Simulation summary

r2SCANh gives Cd2OS [P3m1] (0.5 GPa) a cell volume per atom of 20.2 Å³/atom.
HSE03 gives La3GaC [Pm-3m] a cell volume per atom of 28.1 Å³/atom.
PBEsol predicts that Pb4CdSTe4 [R-3m] (8 GPa) has a cell volume per atom of 26.9 Å³/atom.
PBEsol predicts that KVBr6 [C2/m] has a cell volume per atom of 31.4 Å³/atom.
BEEF-vdW predicts that monoclinic Ba2BiTaO6 has a cell volume per atom of 16.3 Å³/atom.
PET-OMat-S (machine-learned potential) predicts that Cu2HfSe3 [P21/m] has a cell volume per atom of 21.6 Å³/atom.
HISS+SOC gives YZr3 [P-6m2] a cell volume per atom of 25.8 Å³/atom.
PBE0 gives K2BiIO6 [Fm-3m] a cell volume per atom of 14.6 Å³/atom.
r2SCAN+SOC predicts that MgRh2In [Fm-3m] has a cell volume per atom of 15.6 Å³/atom.
r2SCAN predicts that ordered ZnS0.25Te0.75 [R3m] has a cell volume per atom of 26.3 Å³/atom.
MACE-MPA-0 (machine-learned potential) gives TaVGa [Imma] (-1% (100) biaxial strain) a cell volume per atom of 15.1 Å³/atom.
PET-OMat-S (machine-learned potential) predicts that CaMgIn [P4/nmm] has a cell volume per atom of 28.3 Å³/atom.